Relaxed structures from a DFT study of an O vacancy near the interface of orthorhombic Hf0.5Zr0.5O2(100) on amorphous Al2O3

They can include metastable forms and reference structures, such as a clean host or a free molecule. Learned potentials proposed many of the starting structures, and made any amorphous part.

A periodic cell (Al54Hf25O180Zr25, charge -2), relaxed in HSE06:
284
Lattice="11.3069 0 0 0.0483 11.343 0 0 0 24.4208" pbc="T T T"
O 6.205 1.607 0.099
O 7.116 3.976 0.06
O 3.618 8.177 0.121
O 7.55 8.657 0.095
O 4.486 10.779 0.093
O 1.382 3.398 0.16
O 4.702 4.496 0.231
O 8.635 6.105 0.175
O 10.074 10.067 0.385
O 8.962 2.186 0.477
O 11.139 6.465 0.512
O 1.816 10.998 0.505
Zr 6.407 11.132 0.972
Zr 1.917 1.65 1.135
Zr 4.152 6.391 1.069
Zr 8.871 4.254 1.165
Zr 11.108 8.316 1.248
Hf 1.081 5.073 1.427
Hf 5.543 3.055 1.475
Hf 7.569 7.22 1.521
Hf 3.256 9.74 1.471
Hf 9.869 0.62 1.554
O 3.781 1.842 1.786
O 8.158 10.966 1.961
O 10.657 4.048 2.066
O 1.549 8.62 2.072
O 5.943 6.182 2.227
O 9.455 7.934 2.423
O 0.42 1.151 2.477
O 2.802 5.657 2.52
O 5.095 10.23 2.461
O 7.315 3.42 2.562
O 6.054 1.23 2.707
O 3.869 8.017 2.734
O 1.631 3.413 2.784
O 8.378 5.676 2.797
O 10.567 10.297 2.85
O 0.388 6.433 3.081
O 7.111 8.557 3.107
O 2.652 10.964 3.108
O 9.4 1.78 3.198
O 4.885 3.966 3.211
Zr 4.357 0.64 3.749
Zr 8.822 9.667 3.735
Zr 11.162 2.889 3.793
Zr 2.12 7.452 3.805
Zr 6.603 5.135 3.876
Hf 7.571 1.846 4.098
Hf 3.08 4.093 4.128
Hf 9.905 6.365 4.098
Hf 5.347 8.657 4.111
Hf 0.808 10.907 4.106
O 3.198 2.03 4.62
O 7.724 11.117 4.642
O 10.035 4.334 4.655
O 5.47 6.628 4.692
O 0.957 8.883 4.653
O 0.16 1.285 5.112
O 2.425 5.842 5.112
O 9.226 8.099 5.087
O 4.705 10.401 5.111
O 6.947 3.539 5.176
O 5.813 1.308 5.372
O 1.338 3.553 5.414
O 8.127 5.812 5.372
O 3.573 8.133 5.367
O 10.331 10.38 5.393
O 8.848 2.016 5.817
O 4.346 4.299 5.833
O 11.142 6.58 5.802
O 6.643 8.865 5.825
O 2.099 11.107 5.826
Zr 1.974 1.797 6.436
Zr 8.764 4.067 6.437
Zr 4.234 6.377 6.421
Zr 10.985 8.672 6.443
Zr 6.515 10.92 6.418
Hf 0.971 5.161 6.738
Hf 7.783 7.391 6.71
Hf 9.992 0.59 6.769
Hf 5.501 2.887 6.767
Hf 3.237 9.697 6.756
O 6.088 6.186 7.197
O 3.807 1.719 7.322
O 10.603 4.007 7.292
O 1.548 8.566 7.281
O 8.283 10.822 7.408
O 0.457 1.171 7.697
O 7.268 3.441 7.744
O 2.744 5.685 7.691
O 9.512 7.969 7.765
O 5.024 10.197 7.767
O 10.739 10.226 7.922
O 6.209 1.172 8.017
O 8.479 5.672 7.982
O 3.92 7.962 7.985
O 1.633 3.409 8.07
O 9.417 1.843 8.441
O 0.395 6.315 8.438
O 4.915 3.987 8.498
O 7.115 8.277 8.479
O 2.704 10.792 8.514
Zr 6.628 5.219 9.008
Zr 2.157 7.377 9.003
Zr 4.493 0.522 9.085
Zr 11.119 2.888 9.066
Zr 8.461 9.689 9.237
Hf 9.898 6.466 9.347
Hf 0.813 10.762 9.276
Hf 7.651 1.913 9.44
Hf 3.132 3.95 9.406
Hf 5.394 8.679 9.434
O 5.368 6.539 9.836
O 0.952 8.771 9.906
O 3.255 1.941 9.988
O 10.15 4.463 9.994
O 0.237 1.19 10.22
O 2.469 5.712 10.234
O 8.118 0.096 10.343
O 7.081 3.647 10.309
O 8.084 5.947 10.538
O 9.273 8.16 10.468
O 5.797 1.375 10.64
O 1.325 3.463 10.721
O 3.504 8.058 10.669
O 4.649 10.329 10.678
O 10.439 10.414 10.652
O 9.064 2.247 11.133
O 4.387 4.25 11.247
O 11.136 6.655 11.165
O 2.071 10.877 11.25
Zr 1.854 1.508 11.518
Zr 8.656 4.227 11.634
Zr 4.111 6.295 11.621
Zr 6.566 10.842 11.567
Zr 11.091 8.778 11.66
Hf 0.8 5.072 11.835
Hf 9.918 0.58 12.047
Hf 7.898 7.473 11.964
Hf 5.306 2.686 12.219
Hf 3.398 9.526 12.161
O 5.908 7.047 12.263
O 10.465 4.22 12.673
O 2.334 5.935 12.725
O 3.382 1.978 12.768
O 1.498 8.541 12.831
O 8.441 10.672 12.754
O 0.318 1.655 12.852
O 7.069 3.415 12.92
O 8.299 5.76 13.09
O 11.09 10.373 13.149
O 6.059 0.929 13.166
O 9.701 8.097 13.152
O 5.226 9.766 13.308
O 3.81 7.685 13.444
O 9.382 2.029 13.882
Al 10.927 2.987 13.89
O 1.352 3.857 13.93
Al 5.631 7.89 13.88
O 7.422 8.247 13.877
O 2.868 10.45 13.938
O 4.394 3.801 14.143
Al 2.095 7.165 14.053
Al 8.702 9.519 14.097
Al 2.874 2.903 14.189
Al 1.187 9.932 14.195
Al 7.871 2.756 14.324
O 0.314 6.389 14.508
Al 7.659 5.79 14.727
O 5.908 6.102 14.725
Al 6.389 0.298 14.77
Al 10.181 7.365 14.75
Al 4.229 9.945 15.022
Al 4.469 5.193 15.174
O 1.58 8.437 15.31
O 7.779 10.549 15.279
O 8.034 4.169 15.397
Al 0.942 4.95 15.392
O 2.749 5.818 15.371
O 10.03 9.049 15.446
O 6.986 1.789 15.452
O 5.257 8.497 15.533
O 2.375 2.095 15.57
O 10.771 3.883 15.57
O 8.924 6.596 15.744
O 0.781 10.978 15.664
O 5.09 11.313 15.821
Al 1.679 0.898 16.512
Al 9.331 4.013 16.614
O 3.254 9.935 16.552
Al 11.025 9.962 16.605
O 4.459 4.916 16.936
Al 6.129 8.151 17.013
Al 2.213 8.645 16.955
Al 8.218 10.307 16.961
Al 7.315 1.976 17.144
O 9.066 2.342 17.233
O 1.16 5.212 17.223
Al 2.916 5.661 17.443
O 6.657 6.459 17.42
O 7.864 8.632 17.351
O 9.824 10.916 17.456
Al 4.358 11.005 17.496
Al 8.561 6.876 17.661
O 7.326 0.303 17.774
O 0.487 1.396 17.752
O 3.071 7.377 17.785
O 0.719 9.164 17.834
O 2.794 0.628 17.868
O 6.446 3.215 17.863
Al 5.949 4.852 17.892
O 8.972 5.073 17.984
O 5.359 9.421 17.952
Al 10.119 1.239 18.14
O 10.329 7.135 18.271
Al 0.213 5.833 18.594
O 5.065 0.319 19.001
Al 1.643 1.068 19.18
O 3.1 5.329 19.285
Al 0.044 8.32 19.317
Al 6.882 0.104 19.479
O 1.204 6.975 19.503
Al 4.989 9.203 19.626
O 10.158 2.074 19.744
O 5.866 4.93 19.663
O 7.978 6.801 19.728
O 1.657 2.823 19.759
O 10.837 4.703 19.762
Al 3.047 7.224 19.751
O 3.215 9.184 19.849
Al 9.031 5.13 19.95
O 4.986 7.462 19.868
O 0.528 11.179 19.999
O 8.714 0.139 20.11
O 9.835 8.895 20.143
Al 3.029 3.876 20.244
O 4.431 2.838 20.348
O 8.115 3.688 20.317
Al 6.307 6.449 20.344
O 6.777 1.635 20.372
Al 0.05 3.164 20.397
O 6.379 10.023 20.375
O 2.765 0.528 20.51
Al 4.442 1.079 20.451
Al 6.265 3.381 20.491
Al 8.57 1.95 20.642
Al 10.231 10.59 20.668
Al 2.053 10.228 20.754
O 0.828 8.924 20.979
Al 8.908 7.69 21.15
O 9.326 5.984 21.562
O 3.04 7.161 21.815
O 2.486 4.292 21.934
O 4.987 0.302 21.979
O 7.741 8.708 22.032
O 0.187 2.744 22.111
O 6.42 6.254 22.081
Al 6.306 10.303 22.127
O 6.231 3.53 22.299
O 8.725 2.066 22.406
Al 0.267 8.112 22.421
O 2.785 10.084 22.421
O 10.297 10.553 22.419
O 0.467 6.355 22.451
O 5.296 8.886 22.565
Al 2.124 5.9 22.657
Al 3.595 8.543 22.814
Al 1.762 2.975 22.911
O 9.861 7.978 22.891
Al 3.623 0.136 23.117
Al 6.599 7.779 23.117
Al 10.059 5.997 23.302
O 2.711 1.6 23.376
Al 7.299 2.509 23.417
Al 10.168 2.469 23.427
Al 6.053 4.99 23.423
Al 8.839 9.574 23.415
O 7.417 10.858 23.408
O 10.033 4.223 23.779
O 0.806 8.936 23.843
Al 0.237 10.674 23.832
O 11.124 1.093 24.232
O 5.917 6.687 24.332
O 2.429 5.83 24.38

A periodic cell (Al108Hf50O361Zr50, charge +2), relaxed in HSE06:
569
Lattice="11.3553 11.343 0 -11.2586 11.343 0 0 0 24.4208" pbc="T T T"
O -4.147 15.298 0.04
O -7.693 8.172 0.119
O 3.613 8.168 0.113
O -3.78 8.678 0.11
O 7.524 8.677 0.118
O -6.827 10.777 0.097
O 4.482 10.773 0.098
O -5.052 12.933 0.087
O 6.254 12.933 0.101
O 7.155 15.296 0.052
O 1.377 3.391 0.167
O -2.685 6.102 0.166
O 1.431 14.734 0.176
O -6.558 15.828 0.227
O 4.749 15.832 0.239
O -2.635 17.45 0.178
O -1.237 10.074 0.382
O 10.069 10.073 0.396
O -0.175 6.459 0.515
O -9.502 10.986 0.529
O 1.808 10.985 0.519
O -2.267 13.529 0.497
O 9.047 13.529 0.517
O -0.127 17.803 0.528
Zr -4.895 11.099 0.933
Zr 6.413 11.097 0.94
Zr 4.14 6.374 1.045
Zr -2.443 4.244 1.143
Zr -9.357 12.98 1.13
Zr 1.956 12.975 1.13
Zr -2.395 15.587 1.142
Zr 4.188 17.722 1.056
Zr -0.213 8.317 1.219
Zr -0.163 19.659 1.233
Hf 1.066 5.061 1.408
Hf 1.118 16.405 1.419
Hf -3.76 7.206 1.5
Hf -8.067 9.726 1.459
Hf 3.244 9.724 1.455
Hf -1.392 11.957 1.541
Hf -5.724 14.374 1.453
Hf 5.583 14.378 1.467
Hf -3.708 18.553 1.51
Hf 9.913 11.954 1.555
O -7.489 13.164 1.809
O 3.821 13.161 1.815
O -3.155 10.957 1.964
O 8.15 10.952 1.98
O -0.67 4.056 2.094
O 1.531 8.601 2.068
O -0.619 15.394 2.084
O 1.577 19.948 2.085
O -5.388 6.184 2.244
O 5.92 6.19 2.24
O -1.865 7.919 2.412
O -1.815 19.264 2.436
O 0.407 1.138 2.497
O 2.786 5.638 2.511
O -6.228 10.211 2.465
O 5.083 10.206 2.464
O 0.457 12.483 2.489
O 2.834 16.988 2.529
O 7.346 14.75 2.572
O -3.96 14.753 2.553
O -7.46 7.998 2.738
O 3.851 7.997 2.734
O -5.21 12.556 2.699
O 6.095 12.555 2.717
O 1.615 3.393 2.782
O -2.95 5.663 2.795
O 1.667 14.742 2.794
O -2.9 17.009 2.808
O -0.753 10.279 2.86
O -0.703 21.623 2.877
O 0.372 6.408 3.099
O -4.214 8.543 3.101
O 7.1 8.539 3.13
O -8.665 10.939 3.126
O 2.642 10.943 3.116
O 0.42 17.751 3.116
O -1.865 13.113 3.211
O 9.436 13.104 3.23
O -6.383 15.294 3.206
O 4.92 15.291 3.221
Zr -2.519 9.648 3.69
Zr 8.797 9.653 3.713
Zr -6.916 11.967 3.714
Zr 4.384 11.971 3.715
Zr -0.172 2.883 3.776
Zr 2.099 7.421 3.771
Zr -0.121 14.235 3.772
Zr -4.675 16.461 3.85
Zr 2.153 18.767 3.788
Zr -4.724 5.12 3.857
Hf 3.065 4.067 4.093
Hf -1.432 6.353 4.067
Hf -5.987 8.639 4.082
Hf 5.32 8.635 4.081
Hf -10.507 10.89 4.101
Hf 0.791 10.895 4.085
Hf -3.704 13.175 4.062
Hf 7.596 13.174 4.082
Hf 3.112 15.426 4.115
Hf -1.384 17.714 4.08
O -3.578 11.108 4.631
O -8.07 13.357 4.634
O 3.236 13.362 4.643
O -1.297 4.329 4.684
O -5.864 6.604 4.716
O 5.453 6.604 4.713
O 0.959 8.864 4.654
O 7.715 11.098 4.655
O -1.253 15.684 4.674
O 0.99 20.199 4.669
O 0.145 1.273 5.136
O 2.413 5.808 5.11
O -2.093 8.09 5.08
O -6.617 10.381 5.118
O 4.688 10.375 5.109
O 0.2 12.625 5.126
O 2.458 17.167 5.136
O -2.049 19.443 5.114
O -4.316 14.87 5.172
O 6.976 14.868 5.196
O 1.314 3.53 5.405
O -3.216 5.817 5.381
O -7.754 8.117 5.386
O 3.547 8.103 5.367
O -0.935 10.366 5.429
O 10.364 10.364 5.448
O -5.449 12.627 5.369
O 5.852 12.627 5.396
O 1.357 14.892 5.413
O -3.172 17.18 5.411
O -0.177 6.567 5.808
O -4.682 8.85 5.801
O -9.218 11.085 5.841
O 2.085 11.097 5.827
O -2.413 13.37 5.823
O 8.881 13.36 5.843
O -6.904 15.633 5.831
O -0.144 17.918 5.831
O 6.614 8.841 5.867
O 4.382 15.625 5.859
Zr -2.579 4.07 6.412
Zr 4.21 6.33 6.372
Zr -0.321 8.622 6.38
Zr -4.797 10.884 6.379
Zr 6.497 10.885 6.392
Zr -9.307 13.116 6.402
Zr 1.997 13.134 6.394
Zr -2.505 15.413 6.403
Zr 4.268 17.698 6.408
Zr -0.254 19.971 6.404
Hf 0.945 5.119 6.704
Hf -3.555 7.405 6.708
Hf -8.046 9.689 6.74
Hf 3.22 9.687 6.692
Hf -1.281 11.95 6.712
Hf 10.03 11.955 6.724
Hf -5.765 14.198 6.727
Hf 0.999 16.485 6.728
Hf -3.5 18.746 6.741
Hf 5.526 14.201 6.756
O -0.742 3.964 7.309
O -5.237 6.252 7.265
O 6.057 6.32 7.295
O 1.5 8.589 7.3
O -2.998 10.828 7.321
O 3.828 13.018 7.325
O -7.481 13.06 7.311
O -0.68 15.322 7.312
O 1.578 19.931 7.31
O 8.298 10.817 7.351
O 0.449 1.117 7.745
O 2.709 5.641 7.695
O 0.511 12.438 7.73
O -4.003 14.756 7.741
O 2.764 17.009 7.725
O -1.789 7.934 7.76
O -6.259 10.202 7.8
O 5.013 10.156 7.769
O 7.298 14.72 7.778
O -1.762 19.319 7.816
O 3.828 7.916 7.943
O -2.875 5.652 7.99
O -7.414 7.953 8.003
O -0.674 10.195 8.026
O -5.118 12.49 8.033
O -2.819 17.016 8.012
O -0.594 21.55 8.028
O 1.607 3.38 8.057
O 6.168 12.451 8.088
O 1.659 14.723 8.053
O 0.364 6.258 8.457
O -4.139 8.512 8.45
O -8.614 10.813 8.508
O 2.704 10.768 8.507
O -1.84 13.109 8.473
O 9.442 13.076 8.517
O -6.35 15.311 8.479
O 4.94 15.321 8.495
O 0.405 17.648 8.464
O 7.156 8.512 8.68
Zr -0.202 2.862 9.047
Zr -4.699 5.144 9.017
Zr 2.055 7.355 8.993
Zr -6.866 11.921 9.049
Zr -0.141 14.189 9.045
Zr -4.629 16.463 9.012
Zr 2.161 18.734 9.002
Zr -2.466 9.693 9.078
Zr 8.883 9.741 9.077
Zr 4.412 11.883 9.053
Hf 5.246 8.479 9.245
Hf 3.103 4.002 9.342
Hf -10.471 10.825 9.306
Hf 0.816 10.798 9.272
Hf -1.446 6.369 9.352
Hf -5.922 8.576 9.401
Hf -3.644 13.16 9.39
Hf 7.646 13.164 9.436
Hf 3.135 15.359 9.364
Hf -1.391 17.745 9.375
O -5.939 6.535 9.831
O 5.32 6.471 9.789
O 0.939 8.813 9.92
O 3.274 13.315 9.934
O 0.967 20.151 9.932
O -1.261 4.342 9.999
O -3.573 11.162 9.983
O -8.04 13.323 9.959
O -1.152 15.714 9.991
O 7.684 11.082 10.066
O 2.507 5.733 10.24
O 0.191 1.204 10.322
O 0.288 12.506 10.302
O -4.187 14.899 10.314
O 2.465 17.084 10.251
O -1.996 8.099 10.416
O 7.06 14.909 10.357
O -3.252 5.874 10.547
O 5.004 10.146 10.528
O -6.556 10.335 10.514
O -2.067 19.509 10.519
O 3.499 8.066 10.594
O -0.979 10.419 10.629
O 10.325 10.442 10.638
O -3.176 17.184 10.587
O 1.319 3.496 10.717
O -7.79 8.075 10.661
O -5.504 12.684 10.72
O 1.376 14.813 10.721
O 5.752 12.68 10.79
O -4.512 8.901 10.998
O -2.315 13.356 11.136
O -0.153 6.604 11.164
O -9.201 10.938 11.2
O 2.279 10.935 11.164
O 8.889 13.328 11.192
O 4.4 15.612 11.229
O -0.197 17.977 11.195
O -6.817 15.619 11.256
Zr -9.377 12.917 11.532
Zr 1.953 12.898 11.523
Zr 4.133 6.301 11.586
Zr -0.23 8.741 11.648
Zr -2.595 15.415 11.63
Zr 4.137 17.654 11.639
Zr -2.691 4.161 11.663
Zr -4.784 10.856 11.704
Zr -0.183 20.122 11.673
Zr 6.518 11.016 11.817
Hf 0.816 5.055 11.909
Hf 0.854 16.414 11.862
Hf -3.432 7.419 11.959
O 6.023 7.355 12.043
Hf 3.453 9.518 12.095
Hf -7.912 9.552 12.125
Hf -3.205 18.63 12.087
Hf -1.22 11.939 12.18
Hf 10.076 11.976 12.177
Hf -5.931 14.06 12.24
O -5.412 6.853 12.337
Hf 5.354 14.162 12.251
O -0.856 4.124 12.648
O -0.787 15.476 12.641
O 2.397 5.944 12.7
O -2.84 10.688 12.718
O 8.419 10.651 12.702
O 2.38 17.304 12.726
O 1.561 8.543 12.765
O -7.85 13.336 12.774
O 3.47 13.339 12.773
O 1.549 19.909 12.802
O 0.387 1.656 12.934
O 0.456 12.992 12.922
O -4.144 14.715 12.95
O 7.145 14.757 12.984
O -2.985 5.717 13.094
O -1.622 8.094 13.117
O 5.309 9.828 13.147
O -0.117 10.359 13.078
O -2.922 17.007 13.147
O -0.168 21.712 13.147
O -6.097 9.791 13.178
O -5.154 12.247 13.215
O -1.503 19.42 13.198
O 3.897 7.694 13.346
O 6.18 12.331 13.29
O -7.497 7.719 13.43
Al 5.69 7.941 13.804
O -3.914 8.257 13.824
O -1.885 1.983 13.904
Al -0.343 2.997 13.95
O 1.371 3.9 13.889
Al -5.679 7.813 13.89
O 7.471 8.265 13.859
O 2.945 10.411 13.893
O -8.43 10.455 13.908
O -1.823 13.346 13.882
Al -0.274 14.337 13.939
O 1.419 15.235 13.905
Al 2.147 7.168 14.021
Al -2.635 9.506 14.086
Al 8.733 9.535 14.116
O -6.829 15.148 14.136
O 4.46 15.163 14.127
Al 2.158 18.511 14.071
Al 2.895 2.931 14.197
Al 1.253 9.916 14.185
Al 2.93 14.262 14.195
Al 1.253 21.28 14.217
O 0.332 6.393 14.436
Al -3.329 14.092 14.368
Al 7.964 14.086 14.379
O 0.383 17.726 14.512
O 5.928 6.126 14.586
Al -3.615 5.763 14.748
Al -1.114 7.367 14.727
O -5.37 6.093 14.786
Al -4.85 11.675 14.848
Al -3.576 17.116 14.809
Al -1.017 18.735 14.825
Al 6.471 11.701 14.916
Al -7.088 9.955 15.02
Al 4.49 5.225 15.143
Al 4.211 9.965 15.082
Al 4.533 16.533 15.209
O 2.774 5.844 15.307
O 1.65 8.431 15.266
O -3.527 10.545 15.266
O 7.81 10.577 15.287
O 1.631 19.788 15.302
O -3.203 4.162 15.416
Al 0.978 4.989 15.389
O -1.245 9.068 15.374
O -3.175 15.501 15.438
Al 1.026 16.305 15.418
O 2.82 17.167 15.351
O -6.03 8.533 15.491
O 5.294 8.55 15.455
O -4.237 13.155 15.49
O 7.062 13.186 15.543
O -1.201 20.434 15.451
O -0.492 3.896 15.578
O 0.811 10.975 15.625
O -8.933 13.499 15.563
O 2.378 13.461 15.555
O -0.452 15.216 15.586
O -2.367 6.616 15.725
O -10.514 11.006 15.652
O -6.239 11.331 15.807
O 5.068 11.338 15.839
O -2.31 17.967 15.753
O -8.058 9.939 16.537
Al -9.584 12.28 16.52
Al 1.701 12.263 16.523
O 3.24 9.947 16.571
Al -0.281 9.981 16.573
Al -0.212 21.35 16.628
Al -1.926 4.014 16.654
Al -1.878 15.326 16.673
O 4.48 4.948 16.899
Al -5.181 8.153 17.001
Al 6.139 8.169 16.98
Al 2.212 8.635 16.954
Al -3.094 10.306 16.963
Al 8.237 10.319 16.991
O 4.503 16.239 16.956
Al 2.271 19.988 16.967
O 1.189 5.254 17.203
Al -3.924 13.334 17.19
Al 7.399 13.356 17.237
O 1.23 16.572 17.233
O -2.207 2.354 17.282
O -3.442 8.63 17.325
O 7.868 8.643 17.337
O -2.176 13.67 17.294
O -4.584 17.799 17.329
O -4.652 6.466 17.423
O -1.49 10.904 17.424
Al 2.946 5.667 17.474
O 9.833 10.93 17.476
Al -6.957 11.007 17.5
Al 4.336 11.021 17.531
Al 2.982 17.005 17.498
Al -2.745 6.889 17.684
O -3.959 11.641 17.749
Al -2.684 18.235 17.687
O 0.487 1.404 17.763
O 3.106 7.385 17.765
O 0.712 9.161 17.792
O 7.369 11.654 17.781
O 0.506 12.713 17.765
O 3.149 18.726 17.777
O 0.784 20.526 17.831
O -5.951 9.426 17.93
O 5.357 9.424 17.919
O -8.456 11.994 17.857
O 2.842 12.01 17.863
O -4.82 14.569 17.88
O 6.499 14.578 17.94
Al -5.301 16.211 17.882
Al 5.994 16.216 17.923
O -2.322 5.089 17.988
O -2.264 16.429 17.993
Al -1.175 1.234 18.208
Al -1.16 12.528 18.239
O -0.97 7.147 18.264
O -0.913 18.502 18.262
Al 0.23 5.852 18.591
Al 0.277 17.202 18.605
O -6.196 11.641 19.012
O 5.112 11.637 19.027
Al -9.608 12.427 19.186
Al 1.686 12.434 19.187
O 3.117 5.336 19.285
Al 0.046 8.336 19.303
O 3.16 16.691 19.312
Al 0.104 19.686 19.323
O 1.227 7.002 19.479
Al 6.947 11.449 19.496
Al -4.367 11.455 19.464
O 1.274 18.349 19.494
Al -6.304 9.23 19.616
Al 5.003 9.221 19.607
O -5.386 16.297 19.646
O -3.323 6.813 19.723
O 5.904 16.301 19.686
O -3.281 18.16 19.704
O -1.128 2.096 19.786
O 1.668 2.838 19.76
O -0.453 4.723 19.759
Al 3.063 7.245 19.759
O -8.083 9.206 19.847
O 3.225 9.202 19.835
O -1.066 13.466 19.785
O 1.718 14.189 19.757
O -0.405 16.084 19.78
Al 3.113 18.592 19.775
O -6.311 7.492 19.877
O 4.996 7.48 19.854
Al -2.264 5.137 19.956
O -10.777 11.187 19.992
O 0.529 11.182 19.983
O -2.473 11.527 19.992
Al -2.215 16.484 19.957
O -1.473 8.902 20.139
O 8.79 11.502 20.086
O -1.422 20.248 20.146
Al 3.045 3.879 20.244
O -3.186 3.698 20.321
Al 6.308 6.464 20.347
O -6.811 14.182 20.322
O 4.49 14.181 20.334
O -3.143 15.05 20.312
Al 3.095 15.227 20.256
Al 0.071 3.192 20.416
Al -4.996 6.472 20.357
O -4.887 10.027 20.363
O 6.407 10.011 20.367
Al -6.816 12.427 20.45
O -4.45 12.979 20.36
O 6.842 12.98 20.379
Al 0.128 14.551 20.422
O -8.494 11.886 20.517
O 2.807 11.886 20.516
Al 4.487 12.428 20.461
Al -4.989 14.73 20.456
Al 6.317 14.731 20.462
Al -2.663 13.327 20.638
Al 2.058 10.237 20.749
Al -1.059 10.59 20.661
Al 10.243 10.597 20.676
Al 8.632 13.311 20.66
Al -9.251 10.24 20.757
O 0.827 8.936 20.971
O 0.876 20.283 20.986
Al -2.399 7.697 21.148
Al -2.354 19.048 21.145
O -1.981 5.991 21.563
O -1.946 17.345 21.563
O 3.041 7.166 21.801
O 3.086 18.514 21.815
O 2.5 4.291 21.935
O 2.549 15.638 21.946
O -3.565 8.711 22.041
O 7.742 8.71 22.047
O -6.26 11.646 21.972
O 5.044 11.641 21.979
O 0.196 2.756 22.127
O -4.884 6.264 22.092
Al -4.993 10.299 22.113
Al 6.312 10.293 22.118
O 0.252 14.106 22.131
O -4.841 17.602 22.08
O -5.043 14.875 22.272
O 6.26 14.879 22.282
O 0.466 6.357 22.446
Al 0.267 8.114 22.409
O -8.525 10.095 22.428
O 2.783 10.089 22.42
O -1.025 10.562 22.412
O 10.291 10.555 22.428
O -2.535 13.409 22.409
O 8.765 13.412 22.429
Al 0.314 19.461 22.423
O 0.511 17.702 22.456
Al 2.124 5.901 22.642
O -6.011 8.895 22.566
O 5.295 8.887 22.567
Al 2.17 17.247 22.654
Al 3.593 8.545 22.803
Al -7.713 8.552 22.81
Al 1.775 2.976 22.916
O -1.444 7.982 22.902
Al 1.828 14.322 22.924
O -1.397 19.325 22.913
Al -4.716 7.784 23.121
Al 6.591 7.778 23.12
Al -7.623 11.484 23.11
Al 3.679 11.477 23.113
Al -1.25 6 23.293
Al -1.204 17.348 23.296
Al -1.133 2.468 23.437
Al -2.468 9.576 23.406
Al 8.841 9.576 23.416
O -3.888 10.864 23.399
O 7.416 10.859 23.407
O -8.54 12.941 23.397
O 2.77 12.941 23.399
Al -3.993 13.844 23.372
Al -1.083 13.814 23.426
Al 7.301 13.846 23.377
Al -5.206 16.326 23.405
Al 6.101 16.331 23.414
O -1.269 4.226 23.791
O 0.803 8.939 23.835
Al 0.233 10.675 23.818
O -1.227 15.572 23.783
Al 0.284 22.017 23.832
O 0.853 20.279 23.851
O -0.172 1.088 24.241
O -0.124 12.433 24.232
O -5.389 6.686 24.345
O 5.922 6.676 24.338
O 2.421 5.822 24.37
O 2.468 17.167 24.383
